First-principles data

BaCaSn2 [Cmcm] | DFT-r2SCAN | elastic constant C44: 15.2 GPa | elastic constant C55: 32.9 GPa | elastic constant C66: 24.7 GPa
Li3CrNp2Se6 [No. 12] | DFT-r2SCAN | atomic volume: 22.8 Å³ per atom
Sr3Zn2In2Ge4 [No. 164] | DFT-r2SCAN | abs(CQ) for In: 125 MHz | highest NQR transition frequency for In: 20.9 MHz
Ca8Ni2Ag [P-1] | DFT-r2SCAN | formation enthalpy: -0.06 eV/atom
ZnInAlF6 [No. 74] | DFT-r2SCAN | bulk modulus B: 55.4 GPa
Ba2CoF6 [No. 64] | r²SCAN+U shifted to the HSE06 gap | refractive index along the a axis at 589 nm: 1.52 | nb(589 nm): 1.54 | n (E ∥ c, λ = 589 nm): 1.54
Ba3IrO5 [No. 71], 193Ir Mössbauer effect | DFT-r2SCAN | isomer shift at Ir nuclei with respect to a metallic Ir absorber: -1.18 mm/s
Rb2SmYTe4 [No. 10] | r²SCAN+rVV10 | energy separation ΔE to the next valence band: 0.00 eV
Ge3O4 [No. 135] | DFT-r2SCAN | ab-plane hole mass: 2.6 m_e | mh* along c: 1.6 m_e
Ca2MnVO6 [No. 11] | r²SCAN+U shifted to the HSE06 gap | nb(589 nm): 2.74 | principal refractive index at 589 nm (axis inclined 27° to c): 2.82 | real part of the refractive index at 589 nm with the electric field 24° off the a axis: 2.93
Ca2Cu9Zn3 [No. 21] | DFT-r2SCAN | plasma frequency: 5.37 eV | √⟨v_F²⟩: 6.57 ×10⁵ m/s | product of electrical resistivity ρ and carrier mean free path λ: 12.6 ×10⁻¹⁶ Ω m² | smallest principal plasma frequency: 5.32 eV | largest principal plasma frequency: 5.41 eV | best-axis ρλ: 12.4 ×10⁻¹⁶ Ω m²
Hf3MnIr2 [P4/mmm] | DFT-r2SCAN | plasma frequency: 5.09 eV | √⟨v_F²⟩: 6.58 ×10⁵ m/s | product of electrical resistivity ρ and carrier mean free path λ: 12.7 ×10⁻¹⁶ Ω m² | smallest principal plasma frequency: 3.27 eV | largest principal plasma frequency: 5.79 eV | best-axis ρλ: 10.0 ×10⁻¹⁶ Ω m²
Ta6NbMo5 [No. 65] | DFT-r2SCAN | volume-normalized absorption cross section of a small nanosphere in water (400–700 nm): 13 μm²/μm³ | volume-normalized absorption cross section of a small nanosphere in water (700–1350 nm): 4.2 μm²/μm³
NiAl (nickel monoaluminide) [No. 12] | DFT-r2SCAN | plasma frequency: 4.88 eV | √⟨v_F²⟩: 5.46 ×10⁵ m/s | product of electrical resistivity ρ and carrier mean free path λ: 12.1 ×10⁻¹⁶ Ω m² | smallest principal plasma frequency: 3.76 eV | largest principal plasma frequency: 5.54 eV | best-axis ρλ: 9.65 ×10⁻¹⁶ Ω m²
Pt4Cu7Au [P-3m1] | DFT-r2SCAN | R at λ = 450 nm: 59 % | R at λ = 550 nm: 65 % | R at λ = 633 nm: 71 % | R at λ = 650 nm: 71 %
HfTiGe [No. 189] | DFT-r2SCAN | minimum Ti–Ge interatomic distance: 2.55 Å | minimum Hf–Ge interatomic distance: 2.83 Å
Ti4TaMn [No. 12] | DFT-r2SCAN (remark: metallic, and in good metals electrons carry most of the heat) | bulk-to-shear modulus ratio: 2.31 | longitudinal elastic wave velocity (vl): 5.65 km/s | transverse acoustic velocity: 2.96 km/s | Debye velocity: 3.31 km/s | T_Debye: 393 K | minimum lattice thermal conductivity κ_min: 1.0 W m⁻¹ K⁻¹
Ba2InTaS6 [No. 14] | r²SCAN+rVV10 | atomic volume: 24.2 Å³ per atom
AgAs2 [No. 14] | DFT-r2SCAN | formation enthalpy: 0.03 eV/atom
C10H10O2S2 [No. 15] | r²SCAN+rVV10 | S 3p orbital occupancy per atom: 3.7 | mean energy of the filled sulfur 3p states measured from the valence band edge: -3.45 eV
La2Ag2Zn3 [C2/m] | DFT-r2SCAN | average Bader charge of La: 1.31 e | average Bader charge of Ag: -0.80 e | average Bader charge of Zn: -0.34 e
NbVO4 [No. 109] | r²SCAN+U | energy above the convex hull: 5 meV/atom | crystallographic density Dx: 5.19 g/cm3
V5Cr [No. 65] | DFT-r2SCAN | product of resistivity and electron mean free path along the least favourable axis: 7.13 ×10⁻¹⁶ Ω m² | transport spin polarization: 11 %
Zr5FeRu4 [No. 123] | DFT-r2SCAN | Zr 4d orbital occupancy per atom: 2.9 | DOS-weighted average of E − EF over occupied Zr 4d states: -2.73 eV | Fe 3d orbital occupancy per atom: 6.9 | DOS-weighted average of E − EF over occupied Fe 3d states: -1.65 eV | Ru 4d orbital occupancy per atom: 7.4 | DOS-weighted average of E − EF over occupied Ru 4d states: -2.72 eV
Ag2Au3Al [No. 65] | DFT-r2SCAN (remark: metallic, and in good metals electrons carry most of the heat) | bulk-to-shear modulus ratio: 6.20 | longitudinal elastic wave velocity (vl): 3.34 km/s | transverse acoustic velocity: 1.22 km/s | Debye velocity: 1.38 km/s | T_Debye: 160 K | minimum lattice thermal conductivity κ_min: 0.49 W m⁻¹ K⁻¹
SrAg3In2 [No. 194] | DFT-r2SCAN | plasma frequency: 5.30 eV | √⟨v_F²⟩: 8.23 ×10⁵ m/s | product of electrical resistivity ρ and carrier mean free path λ: 15.3 ×10⁻¹⁶ Ω m² | smallest principal plasma frequency: 3.97 eV | largest principal plasma frequency: 5.85 eV | best-axis ρλ: 13.6 ×10⁻¹⁶ Ω m²
C8H7KO2Se [No. 14] | r²SCAN + SOC | spin splitting of the valence band: 0.00 meV | spin-splitting coefficient αVB: 0.00 eV Å | spin splitting ΔCB: 0.00 meV | spin-splitting coefficient α for conduction electrons: 0.00 eV Å
CsBrO4 [I41/amd] | r²SCAN + SOC | Eg (r2SCAN+SOC): 4.23 eV
HfRhGa2 [No. 63] | DFT-r2SCAN | average atomic basin volume of hafnium from Bader analysis: 14.5 Å3 | average atomic basin volume of rhodium from Bader analysis: 19.7 Å3 | average atomic basin volume of gallium from Bader analysis: 15.2 Å3
CoZn2Al6 [P-62m] | DFT-r2SCAN | atomic volume: 14.7 Å³ per atom
Na3Tl2AcO6 [No. 12] | DFT-r2SCAN | calculated Eg: 0.93 eV
Co3AsO8 [C2/m] | r²SCAN+U | elastic constant C11: 211 GPa | elastic constant C12: 70.1 GPa | elastic constant C13: 66.9 GPa | elastic constant C22: 230 GPa | elastic constant C23: 65.2 GPa | elastic constant C33: 315 GPa